Simulation summary

A Hf atom (bonded to 6 O at 2.05 to 2.19 Å; 3.0 Å from the defect's centre; 2.9 Å into the amorphous HfO2 from the electrode's outer plane) at an N vacancy (in the electrode's outer plane) in a stack of a-HfO$_2$ between two TiN(001) contacts (5.2 extra O/nm²) was studied in r2SCAN ΔSCF (remark: atoms' shifts narrowly missed their lab check; one small model of the interface; the stack has a lower, rebuilt form; atoms move off their sites; the oxide's binding energies are probably too high), where its E$_B$^F(Hf 4f, solid) − E$_B$^V(Hf 4f, HfF$_4$ gas) equals -8.54 eV.